First-principles data

* BaWF$_{8}$ (space group P$\bar{4}$2m): r²SCAN average volume per atom 14 Å³ per atom
* FeGaGe (space group Fddd): r²SCAN average volume per atom 15 Å³ per atom
* Nb$_{2}$Mn$_{4}$Si$_{5}$ (space group Ibam): GGA-PBEsol average volume per atom 12 Å³ per atom
* B$_{2}$Sb (space group C2/m), spin-unpolarized: r2SCAN+rVV10 average volume per atom 16 Å³ per atom
* Zn$_{3}$Mn$_{5}$O$_{8}$ (space group P6$_{3}$mc): r2SCAN+U average volume per atom 13 Å³ per atom
* Y2CuFeO5 (space group Pmn21): r2SCAN+U average volume per atom 14 Å³ per atom
* Sr$_{3}$BiO$_{5}$ (space group P1): r²SCAN average volume per atom 17 Å³ per atom
* KFeO(CO$_{3}$) (space group P2$_{1}$/c): r2SCAN+U average volume per atom 13 Å³ per atom
* Ti2MnNiN4 (space group #59): r²SCAN average volume per atom 11 Å³ per atom
* Pd$_{3}$InSi$_{4}$ (space group Cm): r²SCAN average volume per atom 17 Å³ per atom
* TiMoSi$_{2}$ (space group Pnma): r²SCAN average volume per atom 14 Å³ per atom
* strontium telluride (space group I$\bar{4}$3m): r2SCAN+rVV10 average volume per atom 34 Å³ per atom